amorphous InGaZnO4, O atom (bonded to 1 In, 1 Ga and 1 Zn; 2.93 Å from the defect) at interstitial H (charge -1; as a hydroxyl; nearest metals Zn at 2.6 Å, Zn at 2.7 Å, In at 2.7 Å, Ga at 3.1 Å and Ga at 3.3 Å)
functional: HSE06 on r2SCAN geometries
remark: such values missed their lab check; a learned potential made the glass; metals trap two of the electrons, and in HSE06 such forms are almost never as stable as charge +1; includes a lasting rearrangement of the glass
electric quadrupole coupling constant C_Q of the O-17 nucleus: 4.58 MHz